[HSE] La4LuSc3O12 [P-1], uniaxial strain ∥ [001]: -1%: calculated bandgap energy = 5.83 eV